Calculated properties

crystal; method; Ir-C distance to the leaving ligand in the reactant [Å]; total Wiberg-Mayer bond order to the leaving ligand; relaxed force constant of the bond that breaks [N/m]; Bader charge on the leaving ligand in the reactant [e]; electronic dissociation energy to unrelaxed fragments [kJ/mol]
gas-phase reaction IrCp(CO)(PMe3) → IrCp(PMe3) + CO; PBE0-D3(BJ); 1.814; 1.29; 491; -0.30; 352